Calculated properties

Sc2Rh3Pt3 (space group Pmmm)
functional: DFT (r2SCAN)
ratio of absorption cross-section to particle volume for a small sphere suspended in water at wavelengths of 400 to 700 nm: 11 μm²/μm³
ratio of absorption cross-section to particle volume for a small sphere suspended in water at wavelengths of 700 to 1350 nm: 3.7 μm²/μm³

LaCeCu2Ge2 (space group P-3m1)
functional: DFT (r2SCAN)
ratio of absorption cross-section to particle volume for a small sphere suspended in water at wavelengths of 400 to 700 nm: 16 μm²/μm³
ratio of absorption cross-section to particle volume for a small sphere suspended in water at wavelengths of 700 to 1350 nm: 4.6 μm²/μm³

ScIrPtZn (space group F-43m)
functional: DFT (r2SCAN)
ratio of absorption cross-section to particle volume for a small sphere suspended in water at wavelengths of 400 to 700 nm: 21 μm²/μm³
ratio of absorption cross-section to particle volume for a small sphere suspended in water at wavelengths of 700 to 1350 nm: 3.8 μm²/μm³

La3Al2Sn4 (space group C2/m)
functional: DFT (r2SCAN)
ratio of absorption cross-section to particle volume for a small sphere suspended in water at wavelengths of 400 to 700 nm: 15 μm²/μm³
ratio of absorption cross-section to particle volume for a small sphere suspended in water at wavelengths of 700 to 1350 nm: 6.1 μm²/μm³

La8RhAg2 (space group C2/m)
functional: DFT (r2SCAN)
ratio of absorption cross-section to particle volume for a small sphere suspended in water at wavelengths of 400 to 700 nm: 18 μm²/μm³
ratio of absorption cross-section to particle volume for a small sphere suspended in water at wavelengths of 700 to 1350 nm: 3.8 μm²/μm³

Li2Mg3Pt2Ga (space group P-4m2)
functional: DFT (r2SCAN)
ratio of absorption cross-section to particle volume for a small sphere suspended in water at wavelengths of 400 to 700 nm: 39 μm²/μm³
ratio of absorption cross-section to particle volume for a small sphere suspended in water at wavelengths of 700 to 1350 nm: 2.4 μm²/μm³

CeCo4B4-type DyRh4B4
functional: DFT (r2SCAN)
ratio of absorption cross-section to particle volume for a small sphere suspended in water at wavelengths of 400 to 700 nm: 14 μm²/μm³
ratio of absorption cross-section to particle volume for a small sphere suspended in water at wavelengths of 700 to 1350 nm: 5.1 μm²/μm³

Sc3MoAl8 (space group R3m)
functional: DFT (r2SCAN)
ratio of absorption cross-section to particle volume for a small sphere suspended in water at wavelengths of 400 to 700 nm: 12 μm²/μm³
ratio of absorption cross-section to particle volume for a small sphere suspended in water at wavelengths of 700 to 1350 nm: 3.5 μm²/μm³

Pd2PtZn (space group P4/mmm)
functional: DFT (r2SCAN)
ratio of absorption cross-section to particle volume for a small sphere suspended in water at wavelengths of 400 to 700 nm: 16 μm²/μm³
ratio of absorption cross-section to particle volume for a small sphere suspended in water at wavelengths of 700 to 1350 nm: 4.1 μm²/μm³

InRh5S8 (space group F-43m)
functional: DFT (r2SCAN)
ratio of absorption cross-section to particle volume for a small sphere suspended in water at wavelengths of 400 to 700 nm: 13 μm²/μm³
ratio of absorption cross-section to particle volume for a small sphere suspended in water at wavelengths of 700 to 1350 nm: 3.2 μm²/μm³

TiNbFe2 (space group P4/mmm)
functional: DFT (r2SCAN)
ratio of absorption cross-section to particle volume for a small sphere suspended in water at wavelengths of 400 to 700 nm: 11 μm²/μm³
ratio of absorption cross-section to particle volume for a small sphere suspended in water at wavelengths of 700 to 1350 nm: 4.8 μm²/μm³

BaSrCa2Cu (space group P4/mmm)
functional: DFT (r2SCAN)
ratio of absorption cross-section to particle volume for a small sphere suspended in water at wavelengths of 400 to 700 nm: 50 μm²/μm³
ratio of absorption cross-section to particle volume for a small sphere suspended in water at wavelengths of 700 to 1350 nm: 8.7 μm²/μm³

In9Ga2Bi (space group P4/mmm)
functional: DFT (r2SCAN)
ratio of absorption cross-section to particle volume for a small sphere suspended in water at wavelengths of 400 to 700 nm: 4.6 μm²/μm³
ratio of absorption cross-section to particle volume for a small sphere suspended in water at wavelengths of 700 to 1350 nm: 1.2 μm²/μm³

Ag3Al (space group Imm2)
functional: DFT (r2SCAN)
ratio of absorption cross-section to particle volume for a small sphere suspended in water at wavelengths of 400 to 700 nm: 20 μm²/μm³
ratio of absorption cross-section to particle volume for a small sphere suspended in water at wavelengths of 700 to 1350 nm: 3.3 μm²/μm³

tetra-auricupride (CuAu)
functional: DFT (r2SCAN)
ratio of absorption cross-section to particle volume for a small sphere suspended in water at wavelengths of 400 to 700 nm: 30 μm²/μm³
ratio of absorption cross-section to particle volume for a small sphere suspended in water at wavelengths of 700 to 1350 nm: 1.5 μm²/μm³

MgRh5 (space group Cmmm)
functional: DFT (r2SCAN)
ratio of absorption cross-section to particle volume for a small sphere suspended in water at wavelengths of 400 to 700 nm: 8.4 μm²/μm³
ratio of absorption cross-section to particle volume for a small sphere suspended in water at wavelengths of 700 to 1350 nm: 2.1 μm²/μm³

Fe6NiRh (space group Cmmm)
functional: DFT (r2SCAN)
ratio of absorption cross-section to particle volume for a small sphere suspended in water at wavelengths of 400 to 700 nm: 14 μm²/μm³
ratio of absorption cross-section to particle volume for a small sphere suspended in water at wavelengths of 700 to 1350 nm: 5.2 μm²/μm³

Pd3Bi2Se (space group C2/c)
functional: DFT (r2SCAN)
ratio of absorption cross-section to particle volume for a small sphere suspended in water at wavelengths of 400 to 700 nm: 14 μm²/μm³
ratio of absorption cross-section to particle volume for a small sphere suspended in water at wavelengths of 700 to 1350 nm: 3.4 μm²/μm³

WMo2 (space group Fmmm)
functional: DFT (r2SCAN)
ratio of absorption cross-section to particle volume for a small sphere suspended in water at wavelengths of 400 to 700 nm: 9.2 μm²/μm³
ratio of absorption cross-section to particle volume for a small sphere suspended in water at wavelengths of 700 to 1350 nm: 4.9 μm²/μm³

Mg5Au4Ga (space group P4/mmm)
functional: DFT (r2SCAN)
ratio of absorption cross-section to particle volume for a small sphere suspended in water at wavelengths of 400 to 700 nm: 8.2 μm²/μm³
ratio of absorption cross-section to particle volume for a small sphere suspended in water at wavelengths of 700 to 1350 nm: 1.5 μm²/μm³

Ca3Pd4Ge2 (space group C2/m)
functional: DFT (r2SCAN)
ratio of absorption cross-section to particle volume for a small sphere suspended in water at wavelengths of 400 to 700 nm: 29 μm²/μm³
ratio of absorption cross-section to particle volume for a small sphere suspended in water at wavelengths of 700 to 1350 nm: 4.2 μm²/μm³

Mg6In5Bi (space group Immm)
functional: DFT (r2SCAN)
ratio of absorption cross-section to particle volume for a small sphere suspended in water at wavelengths of 400 to 700 nm: 7.8 μm²/μm³
ratio of absorption cross-section to particle volume for a small sphere suspended in water at wavelengths of 700 to 1350 nm: 2.4 μm²/μm³

Sc4SbPTe2 (space group P2/m)
functional: DFT (r2SCAN)
ratio of absorption cross-section to particle volume for a small sphere suspended in water at wavelengths of 400 to 700 nm: 13 μm²/μm³
ratio of absorption cross-section to particle volume for a small sphere suspended in water at wavelengths of 700 to 1350 nm: 7.9 μm²/μm³

YMgNi (space group C2/m)
functional: DFT (r2SCAN)
ratio of absorption cross-section to particle volume for a small sphere suspended in water at wavelengths of 400 to 700 nm: 20 μm²/μm³
ratio of absorption cross-section to particle volume for a small sphere suspended in water at wavelengths of 700 to 1350 nm: 5.4 μm²/μm³